First-principles data

[r2SCAN+rVV10] Ba2Mg4Mn2Rh3Pd4 (R-3m) (remark: the magnetic order is undecided): net spin moment = 0.63 Bohr magnetons per atom